{"compound": "zinc-blende InP", "space_group": "F-43m", "system": "Ta on In's site, charge +2", "method": "GGA-PBEsol", "remark": "from a small supercell, whose images affect the defect strongly", "on-site force constant of Ta (in any direction) [eV/Å²]": 17.9}